ZnGaInO4 [#10], substitutional N on the O site complexed with a vacant In site (NO–VIn), Ga and Zn ordered in rows, charge +4, C1 symmetry, local vibrational mode: the 5th highest of 5, mostly of atoms other than the defect's N / r2SCAN (remark: the structure may be metastable in r2SCAN; may lie within the host's longitudinal optical band) / mode kinetic energy fraction on O at 1.30 Å from the defect's N: 0.36 / mode kinetic energy fraction on O at 1.24 Å from the defect's N: 0.33 / mode kinetic energy fraction on O at 1.23 Å from the defect's N: 0.18 / fraction of the mode's kinetic energy localized on the defect's N atom: 0.07
baddeleyite-type HfO2, Ir interstitial defect (Ir_i), overall spin moment 0 μB when the defect charge is +1, 1 μB when it is 0 / HISS (remark: one charge is never the lowest (negative U); the carrier changes its orbital on the way; from an extrapolated curve; such barriers missed their lab check, and real ones can be far lower) / classical electron-capture energy barrier from the crossing of the configuration-coordinate curves, initial charge +1: 0.17 eV
hydroxylated α-cristobalite SiO2(101) (single silanols, 4.9 OH/nm²), reaction O-H* + BMe3 → O-BMe2* + CH4 (first ligand exchange), A_cell = 1.63 nm² / transition-state theory on HSE06-D3(BJ)//r2SCAN+rVV10 with a ωB97M-V cluster correction (remark: r2SCAN+rVV10 missed its lab check on barriers) / log10 of the number of barrier crossings per second per free site from the gas at 1 Torr and 100 °C: -8.6 / log10 of the number of barrier crossings per second per free site from the gas at 1 Torr and 200 °C: -6.8 / log10 of the number of barrier crossings per second per free site from the gas at 1 Torr and 300 °C: -5.6 / log10 of the number of barrier crossings per second per free site from the gas at 1 Torr and 400 °C: -4.7 / decadic logarithm of the unimolecular rate constant (s⁻¹) for reaction of the adsorbed complex at 100 °C: -2.3 / decadic logarithm of the unimolecular rate constant (s⁻¹) for reaction of the adsorbed complex at 200 °C: 0.5
CH3NHC* → CH3NC* + H* on Ru(0001) / RPBE//rev-vdW-DF2 / barrier height from the adsorbed reactant to the transition state: 1.17 eV
Si(111) with one H bonded to every outermost Si atom, etch step (*Si)SiBr3 + HF(g) + H2O(g) → *SiH + H2O(g) + SiBr3F(g) (HF breaking the last Si-Si back bond, with H2O as the proton's relay), 1.15 nm² slab cell / ωB97M-V//r2SCAN+rVV10 with a CCSD(T) cluster correction (remark: not checked against measurements) / co-adsorption energy of both molecules before reaction (negative if bound): -0.68 eV / energy change of reaction, separated reactants to products after desorption: -0.80 eV / final-state energy before desorption, relative to the separated reactants: -1.27 eV / desorption energy of the two gaseous products together: 0.47 eV